Simulation summary

With rigid-ion Morse (force field), we obtain for SnSiO4 (space group Fmmm) a lowest optical phonon frequency at Γ (imaginary shown as negative) of -81.08 cm^-1.